Within r2SCAN+D3(BJ), LiZnP (F-43m) is found to have a m_h* (harmonic average over directions) of 0.246 m_e, a Voigt–Reuss–Hill shear modulus of 60.10 GPa, a VRH Young's modulus of 141.4 GPa, an elastic stiffness constant C11 of 143.8 GPa and an elastic stiffness constant C12 of 37.52 GPa.
Within DFT-PBEsol, BiCoZr (F-43m, cubic) is found to have a m_h* (harmonic average over directions) of 1.189 m_e.
Within DFT-PBEsol, Zn3Cd3S5Se (P3m1, trigonal) (+2% uniaxial strain parallel to [11-20]) is found to have a m_h* (harmonic average over directions) of 0.339 m_e, a ΔE vs. the undeformed cell of 1.574 meV atom⁻¹ and a uniaxial normal stress (compression negative) of 1.198 GPa.
Mg4As2Se (P-6m2) was studied in PBEsol+SOC, where its m_h* (harmonic average over directions) equals 0.462 m_e.
Al5B2P7 (Imm2, orthorhombic) was studied in DFT-PBEsol, where its m_h* (harmonic average over directions) equals 0.326 m_e.
Al6PAs3Sb2 (P3m1, trigonal) (at 6 GPa) was studied in optB88-vdW, where its m_h* (harmonic average over directions) equals 0.294 m_e.
Within DFT-PBEsol, LiGaO2 (P41212) (on the lattice of LiAlO2) is found to have a m_h* (harmonic average over directions) of 1.878 m_e.
cubic SnCsBr3 (-1% uniaxial strain parallel to [110]) was studied in DFT-PBE, where its m_h* (harmonic average over directions) equals 0.071 m_e, its ΔE vs. the undeformed cell equals 0.211 meV atom⁻¹ and its uniaxial normal stress (compression negative) equals -0.165 GPa.
Within r2SCAN+rVV10, Al2SeS (P-6m2, hexagonal) is found to have a m_h* (harmonic average over directions) of 0.529 m_e.
SnSSe (Cm, monoclinic) was studied in PBE+D3(BJ), where its m_h* (harmonic average over directions) equals 0.424 m_e.
ilmenite-type KSbO3 (sheared by +2.25% between the [0001] and [11-20] axes) was studied in DFT (LDA) (remark: doubtful), where its m_h* (harmonic average over directions) equals 3.853 m_e.
Within DFT (LDA), Si2GeO6 (C2, monoclinic) (ε_biax = +3% in the (001) plane) (remark: doubtful) is found to have a m_h* (harmonic average over directions) of 3.446 m_e.